First-principles data

At the DFT-PBEsol level, CdRuP2 in R3m shows a V/N of 20.3 A^3/atom.
According to WC, a two-dimensional structure of germanium (Ge) (remark: doubtful) has a mean density of states in a window of roughly ±0.2 eV centred on E_F of 0.144 states/eV per atom.